Simulation summary

With r2SCAN, we obtain for La3AlTe6 (Cmc21) a density of 5.50 g/cm³, an energy above competing phases of 17 meV/atom and a cohesive energy of 4.44 eV/atom.
Calculations on Cu32Hg15BeO64 (I-4) with r2SCAN+U yield a density of 8.25 g/cm³ and an energy above competing phases of 98 meV/atom.
With PBE0, we obtain for Y24Al7OsO48 (Cm) a density of 5.21 g/cm³ and an energy above competing phases of 56 meV/atom.
With r2SCAN+rVV10, we obtain for defect pyrochlore CsW2O6 (non-spin-polarized) a density of 7.26 g/cm³, a cohesive energy of 6.22 eV/atom and a states at Fermi level of 1.204 per eV per atom.
Calculations on Ag4TeS5 (I4/m) with r2SCANh yield a density of 6.14 g/cm³ and an energy above competing phases of 105 meV/atom.
With r2SCAN+rVV10, we obtain for YCuTe2 (P3m1) a density of 6.10 g/cm³, an energy above competing phases of 29 meV/atom and a cohesive energy of 4.42 eV/atom.
Calculations on CaMg8Zn3Te12 (P1) with r2SCAN+rVV10 yield a density of 4.14 g/cm³, an energy above competing phases of 51 meV/atom and a cohesive energy of 3.09 eV/atom.
Calculations on Lu4Hf3O12 (P-1) with r2SCAN yield a density of 9.88 g/cm³, an energy above competing phases of -20 meV/atom and a cohesive energy of 7.56 eV/atom.
Calculations on CdGe2O5 (P-1) with r2SCAN yield a density of 6.24 g/cm³, an energy above competing phases of 7 meV/atom and a cohesive energy of 4.58 eV/atom.
Calculations on La4Sb3S (R-3m) with r2SCAN yield a density of 6.05 g/cm³, an energy above competing phases of 27 meV/atom, a cohesive energy of 5.02 eV/atom and a states at Fermi level of 0.30 per eV per atom.
Calculations on Mg3SeS2 (P-3m1) with r2SCAN yield a density of 3.22 g/cm³, an energy above competing phases of 15 meV/atom and a cohesive energy of 3.85 eV/atom.
Calculations on Zr6Ru7Ga16 (Fm-3m) with r2SCAN yield a density of 8.42 g/cm³, an energy above competing phases of 64 meV/atom, a cohesive energy of 4.79 eV/atom and a states at Fermi level of 0.42 per eV per atom.
Calculations on Cd7Ga (P-6m2) with PBEsol yield a density of 8.63 g/cm³, an energy above competing phases of 31 meV/atom and a states at Fermi level of 0.35 per eV per atom.
With r2SCAN+rVV10, we obtain for Ba3SiO (Pnma) a density of 4.99 g/cm³, an energy above competing phases of -32 meV/atom and a cohesive energy of 4.32 eV/atom.
Calculations on Dy2Ni2Tl (Cmmm) with r2SCAN yield a density of 10.61 g/cm³, an energy above competing phases of -38 meV/atom and a states at Fermi level of 0.51 per eV per atom.
With r2SCAN, we obtain for NbCuGe (Pnma) a density of 8.62 g/cm³, an energy above competing phases of 15 meV/atom, a cohesive energy of 5.06 eV/atom and a states at Fermi level of 0.10 per eV per atom.
With r2SCAN, we obtain for Zr8BC7 (Fm-3m) a density of 6.46 g/cm³, a cohesive energy of 7.49 eV/atom and a states at Fermi level of 0.184 per eV per atom.
Calculations on Zr2V3Si4 (P2_1/c) with r2SCAN yield a density of 5.55 g/cm³, an energy above competing phases of -60 meV/atom, a cohesive energy of 5.72 eV/atom and a states at Fermi level of 0.47 per eV per atom.
Calculations on LuTe3 (Cmcm) with r2SCAN+rVV10 yield a density of 7.96 g/cm³, a cohesive energy of 3.96 eV/atom and a states at Fermi level of 0.20 per eV per atom.
Calculations on Ag2TeO4 (C2/c) with r2SCAN yield a density of 7.08 g/cm³, an energy above competing phases of -16 meV/atom and a cohesive energy of 3.45 eV/atom.
Calculations on Ba3Pt4Bi4 (Immm) with r2SCAN yield a density of 10.35 g/cm³, an energy above competing phases of 43 meV/atom, a cohesive energy of 4.21 eV/atom and a states at Fermi level of 0.54 per eV per atom.
With r2SCAN, we obtain for layered α-LiAlO2 a density of 3.43 g/cm³ and a cohesive energy of 5.68 eV/atom. When LiAlO2 (R-3m) is measured, the density is 3.4 g/cm³ (α, theoretical density).
Calculations on Ti3Pt7 (C2/m) with r2SCAN yield a density of 16.53 g/cm³, an energy above competing phases of 16 meV/atom, a cohesive energy of 6.33 eV/atom and a states at Fermi level of 0.42 per eV per atom.
With LDA, we obtain for Hf3Fe2Si3 (Cmcm) a density of 10.47 g/cm³, an energy above competing phases of 24 meV/atom and a states at Fermi level of 0.76 per eV per atom.
With r2SCAN, we obtain for Ba8Ta7ReO16N8 (P4mm) a density of 8.59 g/cm³, an energy above competing phases of 79 meV/atom and a cohesive energy of 6.58 eV/atom.
Calculations on Rb2Au3Ga2 (P2_1/c) with r2SCAN yield a density of 7.32 g/cm³, an energy above competing phases of 27 meV/atom, a cohesive energy of 2.81 eV/atom and a states at Fermi level of 0.38 per eV per atom.
Calculations on Co2B (I4/mcm) with r2SCAN yield a density of 8.29 g/cm³, an energy above competing phases of 9 meV/atom, a cohesive energy of 5.40 eV/atom and a states at Fermi level of 0.41 per eV per atom. Experimentally, Co2B (I4/mcm) has a density of 8100 kg/m³.
With r2SCAN, we obtain for VCo2Ga4 (R-3m) a density of 7.88 g/cm³, an energy above competing phases of 52 meV/atom, a cohesive energy of 3.83 eV/atom and a states at Fermi level of 0.50 per eV per atom.
With r2SCAN+rVV10, we obtain for Bi4HgSe7 (C2/m) a density of 7.72 g/cm³, an energy above competing phases of 17 meV/atom and a cohesive energy of 2.88 eV/atom.
With r2SCAN, we obtain for CaMgSi2N4 (I-4) a density of 3.25 g/cm³ and a cohesive energy of 5.36 eV/atom.
With r2SCAN+rVV10, we obtain for CsCrV2O7 (P2/c) a density of 4.63 g/cm³, an energy above competing phases of -3 meV/atom and a cohesive energy of 5.69 eV/atom.
With r2SCAN+U, we obtain for MgVO3 (Pnma) a density of 4.30 g/cm³ and an energy above competing phases of 79 meV/atom.